Computed values

Ni2Sc5YZn4 in #12 by DFT (PBEsol) → longitudinal sound speed in the polycrystalline material 5.141 km/s, transverse wave speed c_T in a polycrystalline solid 2.748 km/s, Debye temperature from elastic wave velocities 351.6 K
Sn5Ge3Si4 in P3m1, neutral Ge-on-Si antisite (site 1 of 4), 36-atom cell, from the pure elements by PET-MAD-S 1.6 (machine-learned potential) → formation enthalpy -0.18 eV
In2NiPd in #225, (110) slab, 4.5 Å thin film by DFT-LDA → N(E) within ~0.2 eV of E_F 0.728 states/eV per atom
Mg3Sr4 in #139 by r2SCAN meta-GGA → volume 40.2 Å3/atom
AgAs2CsSi in #12 by DD-RSH-CAM → calculated largest energy gap near the Fermi level 1.537 eV, calculated occupied-unoccupied gap 1.537 eV
AlMg2Zn2 in #127, (100) slab, 9.9 Å thin film by HSEsol → electron work function 3.59 eV
Ga4Se3Te3 in #8, neutral gallium-on-tellurium antisite defect (Ga_Te) (site 2 of 3), cell size N_atoms = 30 by HSE06 hybrid DFT → calculated largest energy gap near the Fermi level 1.137 eV, calculated occupied-unoccupied gap 0.000 eV
CdS3Se2Zn4 in #119 by DFT (PBEsol) → minimum optical phonon frequency ω_min at the Γ point (imaginary modes negative) 39.28 cm-1
cobalt distannide (CoSn2) in #140, (101) slab, 6.1 Å thin film by vdW-DF-C09 → electron work function 4.20 eV
La2HfZrPt2 in Ibam by DFT (PBEsol) (remark: without LO-TO splitting) → highest-frequency Γ mode without LO–TO splitting 233 cm-1
Fe5Si3 in #193, antimony incorporated on the iron sublattice (Sb_Fe) (15-fold site), site fraction 1/20 by DFT (PBEsol) → ΔE_sub 2.65 eV
Ti4Fe5Ga in P4/mmm, (101) surface, 11.4 Å film by r2SCAN meta-GGA (remark: doubtful) → surface energy per unit area 2.40 J m⁻²
CoNi2PtSi5 in #156, (11-20) slab, 5.6 Å thin film by HSE06 hybrid DFT → N(E) within ~0.2 eV of E_F 0.257 states/eV per atom
AgCu9 in C2/m, (010) surface, 3.6 Å film by HSE06 hybrid DFT → calculated band gap 0.00 eV
As5Ga3In5P3 in #25, neutral arsenic vacancy (V_As) (site 4 of 4), cell size N_atoms = 32 by r2SCAN+rVV10 (remark: doubtful: the moment doesn't fit the electron count, so bands are partly filled on this k-mesh) → calculated largest energy gap near the Fermi level 0.210 eV, calculated occupied-unoccupied gap 0.000 eV
MgSc2Sn2 in #127, (100) slab, 3.7 Å thin film by v2-sregTM → N(E) within ~0.2 eV of E_F 1.316 states/eV per atom
GeMn2, (10-10)-cut slab, ~14 Å thick by DFT-LDA → N(E) within ~0.2 eV of E_F 1.132 states/eV per atom, spin polarization near E_F -7.59 %, maximum local spin moment 3.201 Bohr magnetons
Pt2Sn5 in #166, (10-11) slab, 11.7 Å thin film by OFR2 → electron work function 4.17 eV
Pb4Cd2S3Se3 in C2/m by DFT (PBEsol) (remark: doubtful: the gap is so narrow that the bands may be inverted) → direction-averaged hole mass m_h (harmonic mean) 0.214 m_e
NiPt7Si8 in #6, gallium incorporated on the platinum sublattice (Ga_Pt) (site 7 of 7), site fraction 1/14 by r2SCAN meta-GGA → N(E) within ~0.4 eV of E_F 0.290 states/eV per atom
BaGa2GeIn in #5, (100) slab, 4.8 Å thin film by MACE-MPA-0 (machine-learned potential) → surface energy per unit area 0.44 J m⁻²
SnTe2 in P63mc, Sb substituting for Te (site 1 of 2), 1 in 16 by optB88-vdW → ΔE_sub -0.18 eV
Au2BiIn in #187 by HSEsol (remark: doubtful) → ΔE_mix vs. P63/mmc AuBi and P63/mmc AuIn 6.033 meV/atom
gallium nitride (GaN), (110)-cut slab, about 8 Å thick, with indium in place of the outermost gallium by DFT (PBEsol) → spectral absorptance of the suspended film at a wavelength of 589 nm 10.65 %, spectral absorptance of the suspended film at a wavelength of 193 nm 19.16 %
Ca3Hf2N6Sn in #12 by DFT-LDA (remark: doubtful: it includes the strain energy of another functional's geometry) → ΔE_mix vs. R-3m CaHfN2 and R-3m CaSnN2 47.92 meV/atom
N6Sc5Zr in #12, oxygen incorporated on the nitrogen sublattice (O_N) (site 2 of 2), site fraction 1/18 by BEEF-vdW → N(E) within ~0.4 eV of E_F 0.171 states/eV per atom
AlAs2Ga2P in #44 by PET-OMat-S (machine-learned potential) → Debye temperature from elastic wave velocities 364.1 K
InSSbTe2 in #6, nanosheet, 1L by rVV10 → direction-averaged hole mass m_h (harmonic mean) 0.388 m_e
AlIn2N4Sc in #160, zinc incorporated on the aluminum sublattice (Zn_Al), site fraction 1/4 by DFT (PBEsol) → calculated largest energy gap near the Fermi level 1.372 eV, calculated occupied-unoccupied gap 0.000 eV
Rb2S4ScY in #164 by DFT (PBEsol) (remark: without LO-TO splitting) → highest-frequency Γ mode without LO–TO splitting 334 cm-1
In4GaAlP6 in P3m1, Se substituting for P (site 4 of 6), 1 in 18 by WC (remark: doubtful) → calculated largest energy gap near the Fermi level 0.250 eV
Ag2Ba2CaS4 in #12, (010) slab, 6.1 Å thin film by DFT (PBEsol) → surface energy per unit area 0.96 J m⁻²